DFT results

Within DFT-PBE, a neutral molybdenum vacancy defect in hexagonal MoNiP (P6̄2m) (27-atom supercell, referenced to the pure elements) (remark: doubtful: it includes the strain energy of another functional's geometry) is found to have an energy of formation of 0.30 eV.

Within DFT (LDA), a lead dopant on an antimony site (site 3 of 4) in a sheet of ordered Sn₀.₅Ge₀.₅Sb₂Te₄ (25% Pb-doped) (remark: doubtful) is found to have a work function of 5.00 eV.